Calculated properties

A surface Pt atom (bonded to H and 9 Pt; level with the adsorbate-free surface's top heavy atom; one of 5 alike) beside reacted SiH4 (split into SiH (on Pt) and 3 × H (on Pt)) on pristine platinum (111) substrate (coverage = 0.94/nm2) was studied in r2SCAN+rVV10 (remark: other products may be lower), where its platinum–hydrogen bond length equals 1.84 Å, its minimum Pt–Pt bond length equals 2.69 Å and its largest bond length d(Pt–Pt) equals 2.84 Å.